First-principles data

Crystal; Functional; Remark; Transition level below conduction band (+1/0) [eV]; Transition level below conduction band (0/-1) [eV]
vacancy of N in free-standing monolayer h-BN; dielectric-dependent range-separated hybrid r²SCAN; "the conduction band edge is a weakly bound state; such values missed their lab check"; 3.89; 1.59